Computed values

Formula; Symmetry; Functional; net spin moment [μ_B/atom]
MgCu16Ca7S16; P-3m1; r2SCANh; 0.0
AgKTe; P63/mmc; r2SCAN; 0.0
BaMn(AsO4)2; C2/m; r2SCAN+U; 0.0
Al2UGe; P4/mmm; r2SCAN; 0.0
SiAs4Se8; P1; r2SCAN+rVV10; 0.0
RuTh3Te2; C2/m; r2SCAN+rVV10; 0.0
MoRh16Pt7; Cm; r2SCAN; 0.0
WMn3O6; R3; r2SCAN+U; 0.5
V7P6O24; P-1; r2SCAN+U; 0.0
spinel cadmium aluminum sulfide; -; r2SCAN; 0.0
Mg2BN2Br; C2/c; r2SCAN; 0.0
Sr2Mg2P3; C2/m; r2SCAN; 0.0
antimony oxysulfide; P4/nmm; r2SCAN+D4; 0.0
TcMo7S16; Amm2; r2SCAN+rVV10; 0.0
trimolybdenum phosphide; I-42m; r2SCAN; 0.0
SrLa2Se4; I-42d; HSE06; 0.0